DFT results

[r2SCAN+rVV10] monoclinic NpCCl in C2/m, no. 12: EFG V_zz (C) = -3.51 ×10²¹ V/m², EFG asymmetry (C) = 0.14, EFG V_zz (Cl) = 1.16 ×10²¹ V/m², EFG asymmetry (Cl) = 0.61, absolute value of eQV_zz/h at the chlorine nucleus = 2.28 MHz, highest nuclear quadrupole resonance frequency of chlorine = 1.21 MHz
[DFT (r2SCAN)] trigonal KYMo₂O₈ in P3̄m1, no. 164: r2SCAN-calculated gap in the absence of spin-orbit effects = 4.48 eV
[r2SCAN+U] Mn2SnV3(PO4)6 in P1: electron DOS effective mass = 19 m₀, electron effective density of states (Nc) at 300 K = 2.1e+21 cm⁻³, energy difference from the first conduction band to the next with the same spin = 0.00 eV, m_dh* = 15 m₀, effective density of states for holes at T = 300 K = 1.4e+21 cm⁻³, energy offset ΔE to the next same-spin valence band = 0.03 eV
[r2SCAN+U shifted to the HSE06 gap] triclinic MnP₂O₇ in P1̄, no. 2: direct absorption edge (α = 1 μm⁻¹) = 3.38 eV, computed absorption onset relative to the band gap = 0.24 eV, direct absorption edge (α = 10 μm⁻¹) = 3.59 eV, α_direct at λ = 589 nm = 0.00 per μm, limiting efficiency of a 0.5-micrometre-thick solar cell based on the direct absorption spectrum = 1.8 %
[r2SCAN+U] monoclinic KTlPu₂Br₈ in P2/m, no. 10: atomic volume = 39 A^3/atom
[DFT (r2SCAN)] cubic FeRhPdZn in F4̄3m, no. 216: computed bandgap energy = 0.0 eV
[r2SCAN shifted to the HSE06 gap] orthorhombic BaLaAlO₄ in P2₁2₁2₁, no. 19: long-wavelength limit of the optical refractive index n_∞ = 1.90, optical dielectric constant = 3.61, optical constant n at 589 nm = 1.93, long-wavelength Δn = 0.037, optical birefringence at 589 nm = 0.040, V-number = 45
[r2SCAN+rVV10] KLiSbBr6 in P312: NN Li–Br separation = 2.70 Å, NN Sb–Br separation = 2.70 Å, NN K–Br separation = 3.22 Å
[DFT (r2SCAN)] SrHf2F10 in C2/c: computed bandgap energy = 7.5 eV
[r2SCAN+SOC] triclinic C₁₂H₂₀N₁₀O₆Zn in P1̄, no. 2: valence-band spin splitting Δ_v = 0.00 meV, coefficient α of the SOC-induced valence-band spin splitting = 0.00 eV Å, conduction-band spin splitting = 0.00 meV, SOC-induced spin-splitting parameter α (conduction band) = 0.00 eV Å
[r2SCAN+U] orthorhombic TiTaO₄ in Cmmm, no. 65: band-gap shift per unit pressure = -29.9 meV/GPa, computed volumetric deformation potential of the energy gap = 6.06 eV, computed volume deformation potential of the minimum direct band gap = 6.06 eV, log-log slope of magnetic moment versus volume = 0.44, bulk modulus = 203 GPa
[DFT (r2SCAN)] trigonal Y₄C in P3̄m1, no. 164: yttrium 4d occupation number per atom = 1.9, occupied Y 4d band center relative to the Fermi level = -1.29 eV, carbon 2p occupation number per atom = 3.4, occupied C 2p band center relative to the Fermi level = -2.04 eV
[r2SCAN+rVV10] orthorhombic Ba₃Ag₄As₄ in Immm, no. 71: 44 component of the elastic stiffness tensor in Voigt notation = 19.8 GPa, 55 component of the elastic stiffness tensor in Voigt notation = 28.8 GPa, 66 component of the elastic stiffness tensor in Voigt notation = 35.1 GPa
[DFT (r2SCAN)] orthorhombic K₃LuB₂₄ in Amm2, no. 38: hyperbolic spectral bandwidth Δ(ħω) = 0.18 eV, average interband ε₂ between 800 and 2500 nm = 11
[DFT (r2SCAN)] L21 Cu₂ZrIn: NN Cu–In separation = 2.77 Å, NN Cu–Zr separation = 2.77 Å
[r2SCAN+rVV10] SrSn2Sb2 in R-3m: incompressibility = 41 GPa